sapphire (alumina), pair made of Si substituting for Al and Zn substituting for Al, most stable configuration of each charge state; DFT (r2SCAN) (remark: not checked against measurements); lowest principal value of the elastic dipole (positive if it expands the crystal) (charge 0): 2.6 eV; middle principal value of the elastic dipole (positive if it expands the crystal) (charge 0): 3.1 eV; highest principal value of the elastic dipole (positive if it expands the crystal) (charge 0): 3.1 eV